Simulation summary

formula  case  functional  remark  smallest bonded Cu–Cu distance [Å]  maximum bond distance r_max(Cu–Cu) [Å]  r(Cu_surf–F_ads) [Å]
pristine copper (100) substrate  surface Cu atom (bonded to 8 Cu, and to F of the adsorbate; 0.1 Å above the adsorbate-free surface's top heavy atom; one of 4 alike) beside reacted NF3 (split into FN (on Cu) and 2 × F (on Cu)), adsorption density 0.99 nm⁻²  r2SCAN+rVV10  other products may be lower  2.46  2.69  1.93